Computed values

Task: estimate the r²SCAN+rVV10 result for a top Sr atom (originally bonded to 7 F) carrying 2 Br (the surface has 2 F fewer) on SrF$_2$(111) surface (cell area 1.29 nm²) (remark: a state may be metastable).
Answer: Bader charge q of the strontium atom 1.67 e, Q$_{Bader}$(ligands, total) -1.61 e, outward displacement of the Sr atom 0.03 Å, shortest bond length between the Sr atom and the surface 2.42 Å and number of surface atoms still bonded to the Sr atom 5